{"formula": "polar Pca2₁ ZrO2 with cation-site fractions of 3.12% Ga and 3.12% V", "case": "zero pressure, one Zr30GaVO64 SQS", "xc": "GGA-PBEsol", "mean static relative permittivity at constant strain": 30.2, "κ along the long axis a (static, fixed strain)": 26.0, "ε_22^S (static)": 31.7, "static k value along the polar c axis at fixed strain": 32.9}
{"formula": "one Mn atom on free-standing monolayer 1T-SnS2 with one S vacancy in the upper face", "xc": "HSE06+rVV10 on r2SCAN+rVV10 geometries", "remark": "not checked against measurements; may not be converged; a trap on the path costs more to leave; from below, a trap on the path costs more to leave; assumes that the spin changes freely", "E_a for penetration of the sheet from above, from the landing site [eV]": 1.30, "E_a for penetration of the sheet from below, from the landing site [eV]": 1.70}
{"formula": "(101)-oriented alpha-cristobalite SiO2 with a silanol number of 4.9 OH/nm2 (all single silanols)", "case": "reaction O-SiH(OH)2* + H2O → O-Si(OH)3* + H2 (co-reactant's ligand exchange; following O-H* + SiH(NMe2)3 → O-SiH(NMe2)2* + HNMe2 and then O-SiH(NMe2)2* + H2O → O-SiH(NMe2)(OH)* + HNMe2 and then O-SiH(NMe2)(OH)* + H2O → O-SiH(OH)2* + HNMe2; the grafted Si is bonded to one O of the surface), lateral cell size 1.63 nm²", "xc": "r2SCAN+rVV10", "calculated band gap of the thin slab before the reaction step (surface states included) [eV]": 6.73, "calculated band gap of the thin slab at the transition state (surface states included) [eV]": 5.55, "calculated final-state band gap E_g of the thin slab (with surface states, without any gas-phase product) [eV]": 6.46}
{"formula": "bare (110)-oriented copper surface", "case": "Cl atom (in ClH2Si; bonded to Si) of the adsorbed product of the step SiH2Cl2 → SiH2Cl* + Cl*, adsorption density 0.93 nm⁻²", "xc": "RPBE ΔSCF on r2SCAN+rVV10 geometries", "remark": "its lab check passed, but had no case like this; the product may have lower forms", "E_B(Cl 2p3/2) (E_F = 0, calibrated to one experimental line) [eV]": 198.99}
{"formula": "tetragonal (P42/nmc) Hf0.5Zr0.5O2 doped with 12.5 at.% Ti (cation basis)", "case": "in-plane lattice fixed to the polar phase's (111) plane at +2% biaxial strain, most stable orientation of this phase, one Hf14Zr14Ti4O64 special quasirandom structure", "xc": "HSE06 on r2SCAN+rVV10 geometries", "remark": "not checked against measurements; the tetragonal cell is distorted, and is tetragonal only on average", "calculated band gap (counting any defect levels) [eV]": 4.8}
{"formula": "4H-SiC", "sg": "P63mc", "case": "B on C's site next to vanadium (V, which isn't a vacancy) on Si's site, 4H polytype, charge -1, spin 1/2, on the quasi-cubic site of C and the quasi-cubic site of Si, about Cs symmetry, nucleus: Si with 4 C at 1.85 to 1.89 Å, 3.1 Å from the atom with the most spin, mean of 2 alike", "xc": "HSE", "remark": "a mean over unlike nuclei or directions; sensitive to the k-mesh; the isotropic part lacks core polarization", "²⁹Si isotropic hf coupling (A_xx + A_yy + A_zz)/3 [MHz]": -26.9, "anisotropic part b of the silicon-29 hyperfine interaction (where A∥ = a + 2b) [MHz]": -1.61}
{"formula": "CH3-terminated Si(111)", "case": "one impact of a neutral 25 eV Ar atom, normal incidence, trajectory passing 1.03 Å from a H atom 2.3 Å above the top and 1.30 Å from a H atom 2.3 Å above the top, slab at 0 K, depth measured down from the host's highest atom, negative above it", "xc": "r2SCAN molecular dynamics", "remark": "one trajectory, not a mean", "depth of the projectile at t = 41 fs [Å]": -1.29, "depth of the projectile at t = 49.2 fs [Å]": -0.68, "depth of the projectile at t = 84.9 fs [Å]": 1.17, "depth of the projectile at t = 110.8 fs [Å]": 2.17, "depth of the projectile at t = 135.3 fs [Å]": 2.20, "depth of the projectile at t = 294.5 fs [Å]": 1.39}
{"formula": "bare RuAl(110)", "case": "ordered monolayer of the thiol C11H24OS (R-SH → RS* + ½ H2, R = 11-hydroxyundecyl), 3.19 molecules per nm², 2 per cell", "xc": "BEEF-vdW on rev-vdW-DF2 geometries", "remark": "this kind of calculation missed its lab check; r2SCAN+rVV10's magnetism here may be an artefact; such changes were mostly too negative", "ΔΦ [eV]": -1.03}
{"formula": "the aqueous cleavage of the Si-Si bond of Si(SiH3)(OH)2-SiH3 (a cluster model of silicon) by HF2⁻", "case": "4 further explicit waters, etchant at 1 mol/L, associative path", "xc": "LC-ωPBE-D3(BJ)/SMD//B3LYP-D4", "remark": "this method missed its lab check", "free energy of the third intermediate, with the bond cleaved and a new group attached to the centre, with respect to the isolated reactants at 25 °C [kJ/mol]": 48.5, "relative free energy of the product complex (PC) at 25 °C, with the sum of the isolated reactants set to zero [kJ/mol]": -89.7}
{"formula": "wurtzite AlN:Hf with 6.25% cation-site substitution and 2.08% of cation sites vacant for charge compensation", "case": "(0001)-oriented film at -3% epitaxial strain, biaxial, one Al44Hf3N48 special quasirandom structure, uniform switching through the hexagonal layered (h-BN-type) phase", "xc": "r2SCAN+rVV10", "remark": "this method missed its lab check; real films switch at far lower fields", "intrinsic coercive field from max. dE/dP along the path, forward switching [MV/cm]": 44.6, "intrinsic E_c from the steepest slope of the path (backward) [MV/cm]": 44.7}
{"formula": "one Se atom on free-standing 1H-MoS2 monolayer containing one O_S substitution in the upper S sublayer", "case": "deposited from below, where it comes to rest", "xc": "HSE06-D3(BJ) on r2SCAN+rVV10 geometries", "calculated band gap at Γ for a periodic sheet of 81 atoms [eV]": 2.06}
{"formula": "AuAl2", "sg": "Fm-3m, no. 225", "case": "free-standing (100) slab, 0.5 nm thick,, 3-atomic-layer slab with two Al-terminated surfaces", "xc": "PBEsol + non-self-consistent spin-orbit coupling on rescaled r2SCAN geometries", "Fermi-level DOS per atom [states/(eV atom)]": 0.659}